Q: What does rigid-ion Morse (force field) give for ordered Mg0.75Zn0.25O in Pm-3m?
A: The ΔH_mix relative to ZnO (Fm-3m) and MgO (Fm-3m) is 2.529 meV atom⁻¹.